Calculated properties

compound, symmetry, case, method, q_Bader(Re) [e], local magnetic moment on Re [μB], closest Re-Ru contact [angstrom], closest Re-Al contact [angstrom]
cubic ruthenium aluminide, Pm-3m, Re replacing Al (Re_{Al}), r²SCAN, 0.28, 0, 2.58, 3.01